Simulation summary

1. HfTi4Al2C3 in R3m, zirconium incorporated on the hafnium sublattice, 1 in 4: PBEsol substitution energy E_sub 0.12 eV
2. L12-ordered Au3Cu, tantalum incorporated on the copper sublattice, 1 in 8: AM05 (remark: doubtful: it includes the strain energy of another functional's geometry) substitution energy E_sub 0.68 eV
3. TiCr2 in Fd-3m, La substituting for Ti, 1 in 8: PET-OMat-S (machine-learned potential) substitution energy E_sub 3.24 eV
4. Hf6In2S in Fm-3m, tin incorporated on the indium sublattice, 1 in 8: AM05 (remark: doubtful: it includes the strain energy of another functional's geometry) substitution energy E_sub -0.14 eV